Calculated properties

Calculations on the coincidence interface of B20 CoSi(001) with bcc Ta(110) (matched at 6:15 surface cells, rotated by 1°, Ta strained by 2.7% and -3.2%) with r2SCAN+rVV10 (remark: not checked against measurements; an idealized interface; the interface was relaxed in a higher electronic state; its electronic or magnetic state is unsure) yield a work of cleaving inside the CoSi, leaving its interfacial layer attached of 3.73 J/m².